crystal & space group & case & theory & remark & result \\
\hline
HfNiAl & P-62m & neutral V(Ni) center (6-fold site), 27 atoms per supercell & r2SCAN & - & density of states within about 0.4 eV of the Fermi level 0.467 states/eV per atom \\
Ta3Mo5 & P4/mmm & neutral V(Mo) center (next to 2 Mo and 6 Ta), 32 atoms per supercell & r2SCAN & - & density of states within about 0.4 eV of the Fermi level 0.663 states/eV per atom \\
Ti4MnAu3 & P4/mmm & Zr(Ti) center (13-fold site), 12.5% Zr substitution & r2SCAN+rVV10 & - & density of states within about 0.4 eV of the Fermi level 0.722 states/eV per atom; spin polarisation near the Fermi level 9.36 %; largest spin moment on one atom 0.815 μB \\
Y6Cu6Te2Se & P-62m & - & LDA & - & density of states within about 0.4 eV of the Fermi level 0.642 states/eV per atom \\
Ca2Pd4PAs3 & P-4m2 & - & PBEsol & - & density of states within about 0.4 eV of the Fermi level 0.452 states/eV per atom \\
Ti5Sn3 & P63/mcm & Sc(Ti) center (15-fold site), substituted fraction x = 1/20 & r2SCAN & - & density of states within about 0.4 eV of the Fermi level 0.814 states/eV per atom \\
ZrTi3V8 & P3m1 & - & vdW-DF3-opt1 & - & density of states within about 0.4 eV of the Fermi level 1.762 states/eV per atom \\
Li3MgO & R-3m & - & AM05+U & - & density of states within about 0.4 eV of the Fermi level 0.409 states/eV per atom \\
W2Mo5CrN8 & P3m1 & P(N) center (site 2 of 8), 12.5% P substitution & rMS-RPBEl & - & density of states within about 0.4 eV of the Fermi level 0.452 states/eV per atom \\
Nb14FePt & P4/mmm & neutral V(Nb) center (site 3 of 5), 32 atoms per supercell & BEEF-vdW & - & density of states within about 0.4 eV of the Fermi level 0.894 states/eV per atom \\
Ba2CuO3 & Immm & - & SG4 & - & density of states within about 0.4 eV of the Fermi level 0.130 states/eV per atom \\
SrRh6SiAs3 & P-6m2 & neutral Rh interstitial, 33-atom cell & r2SCAN+SOC & - & density of states within about 0.4 eV of the Fermi level 0.413 states/eV per atom \\
Li2NiO6I & R3 & - & r2SCAN & doubtful & density of states within about 0.4 eV of the Fermi level 0.406 states/eV per atom; spin polarisation near the Fermi level -9.50 % \\
Sr2Rh2GeSi & P4mm & - & rev-vdW-DF2 & - & density of states within about 0.4 eV of the Fermi level 0.524 states/eV per atom \\
Fe5Co2Ni & I4/mmm & neutral V(Co) center, 32 atoms per supercell & PBEsol & - & density of states within about 0.4 eV of the Fermi level 0.892 states/eV per atom; spin polarisation near the Fermi level -52.47 %; net spin moment of the cell 67.69 μB; largest spin moment on one atom 2.763 μB \\
TiMo3S2Se6 & P3m1 & Bi(Mo) center (site 2 of 3), substituted fraction x = 1/12 & r2SCAN+rVV10 & - & density of states within about 0.4 eV of the Fermi level 0.264 states/eV per atom \\